Simulation summary

Task: estimate the hybrid DFT (HSE06) result for ScSbTi4O11 (Cm) (remark: doubtful: the cell and its end members may not have kept one structure).
Answer: ΔE_mix vs. C2/m Sc2Ti4O11 and C2/m Sb2Ti4O11 14.97 meV atom⁻¹